{"compound": "perovskite SrTiO3/BaZrO3 (111) superlattice", "system": "2 and 2 cation planes in turn, stress-free, space group P1", "method": "r2SCAN+rVV10", "remark": "not checked against measurements", "average distance from Zr to its bonded neighbors [angstrom]": 2.080, "shortest Zr bond length [angstrom]": 2.063, "effective CN of Zr atoms": 6, "maximum Zr displacement from the ideal position [angstrom]": 0.09, "maximum O displacement from the ideal position [angstrom]": 0.21}